Simulation summary

optB88-vdW//rev-vdW-DF2 gives a CH adlayer on Al-terminated tetragonal D0₂₃ ZrAl3(110) (slab area 1.47 × 10⁻¹⁴ cm² per cell) (remark: not checked against measurements; lies above a mixture of thinner and denser layers in rev-vdW-DF2) an E_f per adsorbate at 2.0 nm⁻² (average, referenced to CH4(g) and H2(g)) of 1.24 eV.
LAK on r2SCAN geometries predicts that an O atom (bonded to 2 In and 1 Ga; 2.75 Å from the defect) at an O vacancy holding two H (charge 0; as two H on metals; the missing O was bonded to 2 In and 1 Ga; nearest metals Ga at 1.9 Å, Ga at 2.7 Å, In at 2.9 Å, Ga at 3.2 Å and In at 3.3 Å) in amorphous indium gallium oxide with an atomic In:Ga ratio of 1:2 (remark: such values missed their lab check; a learned potential made the glass) has a ¹⁷O C_Q of 5.40 MHz.
PBEsol on r2SCAN geometries gives one impact of a neutral 15 eV Ar atom on dimerized Si0.5Ge0.5(100) (2×1) with one Cl adsorbed on every dimer atom (incident along the surface normal, aim point 0.1 Å from the topmost Si, trajectory 0.64 Å from Cl (1.9 Å above the top) and 0.10 Å from a top Si, T = 0 K, at peak force on the projectile) (remark: not checked against measurements; one trajectory, not a mean) an E_pot relative to the resting slab plus the isolated projectile of 6.70 eV.
HSE06 ΔSCF on r2SCAN+rVV10 geometries predicts that a B atom (bonded to 3 F, and to N of the surface) of intact adsorbed BF3 on clean AlN(10-10) surface (adsorbate coverage of 1.08 per nm²) (remark: not checked against measurements; at best metastable, as a reacted form is lower; a bond of the surface opens) has a B 1s BE shift from B with 3 bonded F neighbors in BF3 vapor of -3.79 eV.
optB88-vdW on rev-vdW-DF2 geometries gives an ordered monolayer of the phosphonic acid C12H27O3P (R-PO(OH)2 → RPO3H* + ½ H2, R = dodecyl) on pristine TiC(100) (grafting density 4.29 molecules/nm², 2 per simulation cell) (remark: this kind of calculation missed its lab check; such changes were mostly too negative; noisy by about 0.05 eV) a Φ_coated − Φ_uncoated of -0.25 eV.
transition-state theory on RPBE with r2SCAN+rVV10's prefactor gives an individual W adatom on Cu(111) at +1.5% (tensile) in-plane biaxial strain (remark: not checked against measurements; only a scale, as the barrier is under 3 kT) an adatom hop rate per path along the easy diffusion direction at 25 °C of 7.8e+11 s⁻¹, an adatom hop rate per path along the easy diffusion direction at 100 °C of 8.7e+11 s⁻¹, an adatom hop rate per path along the easy diffusion direction at 250 °C of 1e+12 s⁻¹ and an adatom hop rate per path along the easy diffusion direction at 400 °C of 1.1e+12 s⁻¹.
HSE06 on r2SCAN geometries predicts that an H atom (neighbours Ga at 1.60 Å (which has 3 O), Ga at 1.77 Å (4 O); nearest O at 2.39 and 2.66 Å) at an O vacancy holding one H (charge +1; as H on metal; the missing O was bonded to 3 Ga; nearest metals Ga at 1.9 Å, Ga at 2.0 Å, Ga at 2.3 Å, Ga at 3.4 Å and Ga at 3.4 Å) in amorphous gallium zinc oxide with an atomic Ga:Zn ratio of 5:1 (remark: such values missed their lab check, which had only other elements; a learned potential made the glass) has a ²H quadrupolar coupling constant (C_Q) of 0.108 MHz and an EFG asymmetry parameter η of 0.07.
RPBE//rev-vdW-DF2 gives the reaction Zr(CH3)2Cp2(g) + 2 SiH4(g) → ZrSi2(s) + 6 C2H4(g) (remark: this method missed its lab check, putting depositions too far uphill) an electronic energy change of the reaction, ΔE of 0.06 eV, a Gibbs free energy change at 200 °C for gaseous reactants and products each at 1 bar of -1.87 eV, a Gibbs free energy change at 300 °C for gaseous reactants and products each at 1 bar of -2.35 eV and a Gibbs free energy change at 400 °C for gaseous reactants and products each at 1 bar of -2.81 eV.
ωB97M-V/SMD//B3LYP-D4 predicts that the reaction intermediate for cleavage of the Ga–O bond in Ga(OH)F(H2O)-OGa(OH)2(H2O) (Ga2O3 cluster model) by HCl in aqueous solution (3 further explicit waters, etchant at 1 mol/L, its parts already together, a path on which the metal first binds the new group; at this point: with the bond whole and a new group other than water on the metal) has a bond order (Wiberg) of the Ga–O linkage to the departing fragment of 0.41 and a Wiberg index of the Ga–Cl bond just formed of 0.66.
r2SCAN meta-GGA predicts that a Zn atom (bonded to 4 O; 2.37 Å from the defect) at interstitial H (charge +1; as a hydroxyl; nearest metals Zn at 2.4 Å, Zn at 2.4 Å, Zn at 2.5 Å, Zn at 2.6 Å and In at 2.6 Å) in amorphous indium zinc oxide with an atomic In:Zn ratio of 1:2 (remark: such values missed their lab check; a learned potential made the glass) has a ⁶⁷Zn C_Q of 14.2 MHz and an EFG asymmetry parameter η of 0.45.
r2SCAN meta-GGA gives Si (Fd-3m) with V on 1.56% of the Si sites (7.7×10²⁰ cm⁻³) (periodic array of neutral dopants, at the undoped r2SCAN lattice, no spin-orbit coupling) (remark: not checked against measurements; its carriers are neither clearly free nor bound; the valence band edge is ill-defined) a mean energy of the minority-spin V d level in the valence band (above the valence band edge) of -0.27 eV, a bottom of the minority-spin V d level in the valence band (above the valence band edge) of -0.65 eV, a top of the minority-spin V d level in the valence band (above the valence band edge) of -0.130 eV, a filling of the minority-spin V d level in the valence band of 85 % and a share on V of the minority-spin V d level in the valence band of 28 %.
rev-vdW-DF2 predicts that the band of the N-C stretch of CH3 bonded to N (mixed with the N-C stretch of CH2 bonded to C and N; the highest in wavenumber of 3 such; one mode per cell) at the reacting site after the step O-H* + Hf(NEtMe)4 → O-Hf(NEtMe)3* + HNEtMe on amorphous SiO2 with 4.1 OH per nm² (1.5 nm² cell) (remark: not checked against measurements; one small patch, and a learned potential made the glass; the product may have lower forms) has an absolute IR intensity A per cell (E-field perpendicular to the surface) of 16 km/mol.
rev-vdW-DF2 gives an ordered monolayer of the thiol C2H6S (R-SH → RS* + H*, R = ethyl, H* on a surface anion) on pristine (110) surface of rutile TiO2 (grafting density 5.23 molecules/nm², 2 per simulation cell) (remark: not checked against measurements; sensitive to the slab's thickness; not every molecule is bonded to the surface; protons moved, so the layer isn't quite the equation's product) an energy change per molecule on reaction of the gas with the uncoated surface (negative if energy is released) of -0.76 eV and an area-normalized reaction energy with respect to the uncoated substrate and the vapor (negative values favorable) of -3.9 eV/nm².
PBEsol ΔSCF on HSE06 geometries predicts that a Zn atom (bonded to 3 O at 1.92 to 2.04 Å and 1 S at 2.26 Å; bonded to the added S; 1.6 Å into the amorphous InGaZn4O7 from the interface) at an O vacancy with added S (charge 0; 0.1 Å into the amorphous Al2O3 from the interface) in a stack of a-Al2O3 on a-InGaZn4O7 (remark: atoms' shifts narrowly missed their lab check; one small model of the interface; includes a wider rearrangement of the stack) has a Zn 2p chemical shift from the average binding energy in the bulk-like region of the amorphous InGaZn4O7 in the absence of the defect of 0.31 eV, an initial-state contribution to the Zn 2p core-level shift relative to the mean line position inside defect-free amorphous InGaZn4O7 of 0.49 eV and a Zn 2p final-state shift, referenced to the mean peak position in the interior of the pristine amorphous InGaZn4O7 of -0.18 eV.
r2SCAN meta-GGA predicts that an O atom (bonded to 3 In and 1 Zn at 1.93 to 2.55 Å) in amorphous indium zinc oxide with an atomic In:Zn ratio of 2:1 (sample 3, generated by quenching, no defect introduced) (remark: such values missed their lab check; a learned potential made the glass) has a ¹⁷O C_Q of 3.04 MHz and an EFG asymmetry parameter η of 0.66.
ωB97M-V/C-PCM//B3LYP-D4 predicts that HF2⁻(aq) cleaving the Ge-Ge bond of Ge(OH)-Ge at a corner of a ten-atom germanium cluster capped with H modelling a (111) surface (3 added explicit waters, c(etchant) = 1 mol/L, along the associative path) (remark: this method missed its lab check; in ωB97M-V/SMD it lies below a neighboring minimum, so is no barrier from that side) has a G(TS3, 2 H transfers) − ΣG(isolated reactants) at 25 °C of 130.7 kJ/mol and a Gibbs free energy of the fourth transition state (H transfer) relative to the separated reactants at 25 °C of 142.3 kJ/mol.
RPBE on r2SCAN+rVV10 geometries predicts that one Ca atom on a free-standing octahedral (1T) HfSe2 monolayer missing one Se atom from its upper face (remark: the same calculation in r2SCAN+rVV10 missed its lab check; a site away from the opening is lower) has a binding energy at the most stable site, relative to the free atom (positive = bound) of 2.48 eV and a lowest-energy-site energy with respect to an adatom on the pristine monolayer of 0.28 eV.
HSE06 on r2SCAN+rVV10 geometries gives ferroelectric Pca21-phase Hf0.5Zr0.5O2 with uncompensated V_O (3.12% of O sites) ((001) layer under equibiaxial strain of -2%, one Hf16Zr16O62 special quasi-random cell, domain-wall-free polarization reversal through the tetragonal phase) (remark: not checked against measurements) a polarization switching barrier of 58.6 meV per formula unit.
r2SCAN meta-GGA gives an In atom (bonded to 6 O; 3.59 Å from the defect) at interstitial H (charge -1; as a hydroxyl; nearest metals Zn at 2.3 Å, Zn at 2.4 Å, Ga at 2.7 Å, Zn at 2.9 Å and Ga at 3.0 Å) in amorphous indium gallium zinc oxide with an atomic ratio of In:Ga:Zn = 2:1:3 (remark: such values missed their lab check, which had only other elements; a learned potential made the glass; it may ionize in a larger cell; metals trap two of the electrons, and in HSE06 such forms are almost never as stable as charge +1) a ¹¹⁵In quadrupolar coupling constant C_Q of 152 MHz and an EFG asymmetry parameter η of 0.40.
HSE06 on r2SCAN geometries predicts that a Ga atom (bonded to 4 O; 3.54 Å from the defect) at an O vacancy holding one H (charge -1; as H on metal; the missing O was bonded to 1 In, 2 Ga and 1 Zn; nearest metals In at 1.6 Å, Ga at 2.0 Å, Ga at 2.1 Å, Zn at 2.7 Å and Ga at 3.5 Å) in amorphous indium gallium zinc oxide with an atomic ratio of In:Ga:Zn = 2:3:1 (remark: such values missed their lab check; a learned potential made the glass; it may ionize in a larger cell; metals trap two of the electrons, and in HSE06 such forms are almost never as stable as charge +1; the sign means little, as η is near 1) has a ⁷¹Ga quadrupole coupling C_Q (eQV_zz/h) of 9.6 MHz.
rev-vdW-DF2 predicts that the reaction Ir(MeCp)(cod)* → Ir(cod)* + (MeCp)* on Ir(211) precovered with 7.7 NH per nm² (1.82 nm² cell, cod: 1,5-cyclooctadiene) (remark: this method missed its lab check on clean surfaces' barriers) has an activation energy from the adsorbed reactant of 0.75 eV.
r2SCAN+rVV10 predicts that the removal of one surface atom as AsBr3(g) on GaAs(110) surface carrying 3.0 adsorbed bromine atoms per nm², with no adsorbates beforehand (periodic surface cell, 1.35 nm² in area) (remark: not checked against measurements; a rebuilt layer, which a real surface needn't reach; an upper bound) has a minimum removal energy over the sites sampled, any ligands coming from the surface of 4.87 eV.
HSE06 hybrid DFT predicts that 2% biaxially compressed free-standing ML 2H-WS2 containing one Mo_W defect has a stable charge state at midgap Fermi level of 0.00 e and a unique stable charge state of 0.00 e.
r2SCAN+rVV10//rev-vdW-DF2 predicts that IrF/IrSi(011) (b < a < c setting, Si-terminated) with 10.2 F/nm² preadsorbed (slab area 1.57 × 10⁻¹⁴ cm² per cell) (remark: the same calculation in rev-vdW-DF2 missed its lab check on clean surfaces; the surface itself rearranges; the layer rearranges into a lower form than its reference; the search may have missed a lower arrangement of the layer; may include a further rebuilding of the surface) has a reaction energy of formation from solid iridium, gaseous HF and gaseous H2 of 2.40 eV and a change in adsorption energy relative to the clean surface (positive = weaker binding) of 1.72 eV.